First-principles data

Sr2TiO4 (Ruddlesden-Popper), (001) film clamped to the lattice of SrRuO3, space group I4/mmm, the ideal Ruddlesden-Popper cell's axes a ≤ b, single domain at 0 K and fixed strain
functional: r2SCAN+rVV10 with PBEsol's Born charges and ε∞
remark: this method missed its lab check
mean static relative permittivity: 81.4
out-of-plane static dielectric constant: 18.0
zero-frequency relative permittivity along a: 113
b-axis static k value: 113
static permittivity εc: 18.0